First-principles data

Q: What does r2SCAN+rVV10 give for AgIn2Bi (space group R3m)?
A: The V/N is 26.5 Å³ per atom.

Q: What does r2SCAN+U give for NaBaCeCl6 (space group P-31c)?
A: The energy offset ΔE to the next same-spin valence band is 0.00 eV and the depth of the opposite-spin valence-band top below the VBM is 2.19 eV.